Formula, System, Functional, Remark, Result
amorphous InGaZnO4 (cooled at 270 K/ps), "In atom (bonded to 5 O; 2.02 Å from the defect) at an O vacancy (charge +2; the missing O was bonded to 2 In and 1 Zn; nearest metals Zn at 2.0 Å, In at 2.0 Å, In at 2.6 Å, Ga at 3.1 Å and Ga at 3.2 Å)", r2SCAN meta-GGA, "such values missed their lab check, which had only other elements; a learned potential made the glass; the sign means little, as η is near 1", C_Q (e²qQ/h) of ¹¹⁵In 130 MHz; EFG asymmetry parameter η 0.96
a-In–Ga–Zn–O with cation ratio In:Ga:Zn = 4:2:3, "In atom (bonded to 6 O at 2.06 to 2.57 Å), pristine, quenched model 5", r2SCAN with semicore states, "such values missed their lab check, which had only other elements; a learned potential made the glass", C_Q (e²qQ/h) of ¹¹⁵In -202 MHz
In2O3 with an amorphous structure, "In atom (bonded to 5 O at 2.06 to 2.31 Å), pristine, quenched model 4", HSE06 on r2SCAN geometries, "such values missed their lab check, which had only other elements; a learned potential made the glass", C_Q (e²qQ/h) of ¹¹⁵In -186 MHz
a-In–Ga–Zn–O with cation ratio In:Ga:Zn = 10:1:1, "In atom (bonded to 5 O at 2.04 to 2.17 Å), pristine, quenched model 2", r2SCAN meta-GGA, "such values missed their lab check, which had only other elements; a learned potential made the glass", C_Q (e²qQ/h) of ¹¹⁵In 159 MHz; EFG asymmetry parameter η 0.68
amorphous In-Ga-Zn oxide (In:Ga:Zn = 2:1:1), "In atom (bonded to 5 O; to 6 O without the defect; 3.98 Å from the defect) at an O vacancy holding two H (charge 0; as two H on metals; the missing O was bonded to 3 In and 1 Zn; nearest metals In at 2.0 Å, In at 2.2 Å, In at 2.3 Å, Zn at 3.1 Å and Ga at 3.6 Å)", LAK on r2SCAN geometries, "such values missed their lab check, which had only other elements; a learned potential made the glass", C_Q (e²qQ/h) of ¹¹⁵In 412 MHz